Ca2MnI6, substitutional bromine impurity at the iodine site in a sheet, 1 of 24 replaced
functional: r2SCAN
total magnetization of the cell: 20 μ_B
maximum spin magnetic moment on a single atom: 4.665 μ_B

cubic SrTl3 in Pm-3m, (111) surface, film thickness 11.3 Å
functional: optB88-vdW
remark: doubtful: the cells may differ in a second way, such as a distortion that only some of them made, so their differences needn't come from the stated change
vacuum work function: 3.60 eV

rhombohedral aluminum (Al) in R-3m, (11-20) surface, film thickness 11.4 Å
functional: SCAN+rVV10
vacuum work function: 4.23 eV
experimental value: Al (phase not stated): work function = 4.28 eV (polycrystal or average over low-index faces)

orthorhombic AgNi2GaF8 in Cmmm, neutral missing nickel atom, simulation box of 24 atoms
functional: r2SCAN
mean radial displacement of the defect's first coordination shell (positive outward): 0.216 Å
maximum change in position of a host atom: 0.352 Å

hexagonal Ta2W3C5 in P-6m2, neutral missing carbon atom (next to 6 Ta), supercell size: 40 atoms, reference: pure elements
functional: r2SCAN
formation enthalpy: 1.07 eV

Ni2AgSi in P4/mmm, (110) surface, 3.9 Å film
functional: r2SCAN
vacuum work function: 4.61 eV

tetragonal Ga4NPAs2 in P-4m2, neutral nitrogen self-interstitial, supercell size: 32 atoms, reference: pure elements
functional: r2SCAN
formation enthalpy: 0.30 eV

HfTi3C2 in P-3m1, neutral Ti vacancy, 36-atom cell, from the pure elements
functional: r2SCAN+SOC
remark: doubtful: it includes the strain energy of another functional's geometry
formation enthalpy: 4.47 eV